Simulation summary

1. Fe1 Hf1 La2 S6 (Fm3̄m): MS2 electron effective mass m* 0.36 mₑ
2. ordered Sn₀.₁₂₅Si₀.₃₇₅Ge₀.₅ (P4̄m2), +1.6% uniaxial strain along [001]: GFN1-xTB (tight binding) (remark: without LO-TO splitting) maximum zone-center phonon frequency (no LO-TO splitting) 339 cm^-1
3. S3 W1 (P4̄2₁m): HSE06 hybrid DFT calculated minimum direct band gap 1.838 eV
4. Pb2ZrSnO6 (I4mm): SevenNet-0 (machine-learned potential) (remark: without LO-TO splitting) maximum zone-center phonon frequency (no LO-TO splitting) 746 cm^-1